Task: estimate the HSE result for PdSiSe3 [C2/m] (uniaxial [100] strain of -2%).
Answer: calculated smallest direct gap 2.073 eV

Task: estimate the HSE result for TlC4O2F2 [P-1] (+0.75% uniaxial strain along [010]) (remark: doubtful: it relaxed to a cell whose proportions differ from the given one's by over 8%).
Answer: calculated smallest direct gap 4.592 eV, energy relative to the unstrained cell 0.044 meV/atom and uniaxial stress, positive in tension 0.005 GPa